Relaxed structures from a DFT study of randomly placed Al vacancies in Nb3Al (Pm-3n); 6.2 per 100 lattice sites, or 25% of the Al sites

They can include metastable forms, forms that only their symmetry keeps from distorting, and reference structures, such as a clean host or a free molecule. Many lattices were held, and may come from another functional. Learned potentials proposed many of the starting structures, and made any amorphous part.

A periodic cell (36 Al and 144 Nb atoms), relaxed in PBEsol with the lattice free:
180
Lattice="-0.0732 -10.2734 -10.2716 0.1026 -10.265 10.2635 -15.3623 -5.1124 -0.134" pbc="T T T"
Nb -10.289 -13.239 -9.124
Nb -5.254 -12.933 -8.977
Nb -14.148 -15.377 -7.905
Al -12.839 -12.824 -7.907
Nb -9.034 -15.579 -7.742
Nb -11.585 -15.398 -7.724
Al -2.649 -12.836 -7.704
Nb -6.484 -10.367 -7.699
Nb -3.919 -10.267 -7.691
Nb -1.322 -10.288 -7.66
Nb -10.345 -12.81 -6.473
Nb -5.203 -12.773 -6.416
Nb -0.053 -12.787 -6.394
Nb -0.046 -7.706 -6.417
Nb -7.826 -13.984 -5.703
Nb -12.715 -19.28 -5.377
Nb -12.967 -14.148 -5.417
Nb -12.883 -11.533 -5.396
Nb -12.909 -16.733 -5.19
Nb -7.773 -16.609 -5.182
Al -10.347 -15.357 -5.196
Al -0.055 -15.393 -5.16
Nb -7.737 -9.095 -5.201
Nb -2.564 -14.117 -5.113
Nb -2.688 -11.573 -5.104
Al -10.313 -10.315 -5.14
Al -5.185 -10.27 -5.109
Nb -2.514 -9.013 -5.138
Nb -2.648 -6.419 -5.141
Nb -7.831 -11.827 -4.553
Nb -10.139 -18.009 -3.998
Nb -10.259 -7.701 -3.95
Nb -5.088 -17.977 -3.883
Nb -5.013 -12.919 -3.907
Nb -0.042 -12.889 -3.879
Nb -5.12 -7.715 -3.891
Nb -0.046 -7.624 -3.874
Nb -11.013 -12.895 -3.701
Nb -11.384 -20.64 -3.06
Nb -6.296 -15.443 -3.028
Nb -8.902 -15.302 -2.751
Nb -14.09 -10.276 -2.773
Nb -13.994 -20.429 -2.726
Al -7.654 -17.925 -2.653
Nb -11.56 -15.73 -2.675
Nb -1.163 -10.297 -2.674
Al -12.85 -7.669 -2.701
Al -7.711 -7.654 -2.653
Nb -1.294 -15.395 -2.614
Nb -13.931 -14.983 -2.647
Nb -3.811 -10.293 -2.551
Nb -11.54 -10.159 -2.599
Nb -8.981 -10.163 -2.562
Al -2.597 -7.699 -2.572
Nb -6.464 -5.12 -2.645
Nb -3.877 -5.087 -2.619
Nb -1.29 -5.112 -2.593
Al -2.556 -17.926 -2.547
Al -2.515 -12.834 -2.522
Nb -6.403 -10.196 -2.536
Nb -9.029 -20.439 -2.318
Nb -4.024 -15.347 -2.028
Nb -15.102 -17.87 -1.53
Nb -9.915 -12.807 -1.485
Nb -15.341 -23.002 -1.447
Nb -10.19 -17.904 -1.43
Nb -5.211 -12.674 -1.399
Nb -10.282 -7.713 -1.368
Nb -5.168 -18.066 -1.324
Nb -5.18 -7.705 -1.321
Nb -0.059 -7.676 -1.314
Nb -0.031 -2.522 -1.292
Nb -12.579 -19.245 -0.258
Nb -12.735 -24.385 -0.193
Nb -12.795 -21.785 -0.168
Al -15.246 -20.462 -0.174
Al -15.332 -15.366 -0.17
Al -10.135 -15.391 -0.152
Nb -12.651 -14.073 -0.225
Nb -7.518 -14.106 -0.177
Nb -12.809 -11.54 -0.153
Nb -7.645 -19.258 -0.065
Nb -12.781 -16.652 -0.067
Nb -7.584 -16.649 -0.135
Al -10.232 -10.292 -0.065
Nb -12.774 -8.98 -0.125
Nb -7.657 -8.959 -0.053
Nb -12.839 -6.394 -0.106
Nb -7.727 -6.375 -0.057
Al -5.092 -5.148 -0.078
Nb -7.596 -3.855 -0.105
Al -5.131 -20.582 -0.002
Al -0.006 -20.495 -0.012
Nb -2.566 -19.244 -0.013
Nb -2.469 -16.659 0.048
Nb -2.368 -14.089 0.014
Nb -7.654 -11.557 0.019
Nb -2.552 -11.531 0
Al -5.081 -10.245 0.011
Nb -2.499 -8.977 -0.01
Nb -2.56 -6.409 0.005
Al 0.002 -5.106 -0.016
Nb -2.576 -3.833 0.002
Nb -2.583 -1.277 0.011
Nb -7.814 -21.856 0.146
Nb -15.317 -23.044 1.129
Nb -15.293 -17.956 1.111
Nb -10.099 -17.96 1.146
Nb -15.279 -12.807 1.135
Nb -5.04 -18.008 1.232
Nb -10.178 -12.868 1.151
Nb -5.013 -12.926 1.168
Nb -10.21 -7.76 1.22
Nb -15.344 -7.677 1.158
Nb -5.054 -7.684 1.265
Nb -11.303 -20.629 2.183
Nb -13.998 -15.365 2.324
Nb -13.943 -20.516 2.439
Al -12.709 -18.006 2.402
Nb -11.453 -15.439 2.42
Nb -8.874 -15.382 2.403
Al -12.743 -12.827 2.394
Nb -14.075 -10.251 2.421
Nb -11.488 -10.267 2.438
Al -12.798 -7.684 2.427
Nb -6.432 -5.274 2.378
Al -7.612 -17.989 2.499
Nb -6.323 -15.421 2.496
Nb -1.208 -15.39 2.517
Al -7.635 -12.841 2.499
Nb -6.383 -10.291 2.541
Nb -8.923 -10.231 2.475
Nb -3.788 -10.232 2.541
Al -2.515 -17.974 2.574
Nb -3.778 -15.385 2.585
Al -2.506 -12.81 2.558
Nb -1.182 -10.283 2.617
Al -2.54 -7.68 2.572
Nb -1.304 -5.134 2.558
Nb -8.862 -20.582 2.675
Nb -3.913 -5.099 2.651
Nb -10.179 -18.028 3.733
Nb -15.295 -17.906 3.707
Nb -10.267 -7.63 3.744
Nb -5.107 -17.974 3.821
Nb -5.106 -12.76 3.792
Nb -10.236 -12.734 3.771
Nb -5.213 -7.692 3.808
Nb 0.008 -7.653 3.842
Nb -12.707 -19.219 4.988
Nb -12.819 -16.629 4.98
Al -10.14 -15.417 4.978
Nb -12.629 -14.101 4.976
Nb -12.857 -11.544 4.985
Nb -7.629 -16.693 5.052
Al -5.075 -15.38 5.084
Al 0.045 -15.377 5.076
Nb -7.582 -14.078 5.054
Nb -2.482 -14.081 5.1
Nb -7.774 -11.484 5.12
Nb -2.588 -11.52 5.129
Al -5.087 -10.241 5.111
Nb -2.437 -8.954 5.119
Nb -7.605 -8.93 5.051
Nb -2.672 -6.37 5.168
Nb -10.148 -12.928 6.359
Nb 0.063 -12.875 6.396
Nb -5.055 -12.81 6.381
Nb 0.063 -7.658 6.408
Nb -11.458 -15.378 7.482
Al -12.735 -12.785 7.55
Nb -13.988 -15.335 7.632
Nb -6.362 -10.253 7.64
Nb -1.167 -10.269 7.601
Al -7.624 -12.789 7.672
Al -2.499 -12.809 7.697
Nb -3.765 -10.209 7.715
Nb -8.945 -15.34 7.768
Nb -5.075 -12.802 8.964
Nb -10.222 -12.605 8.978
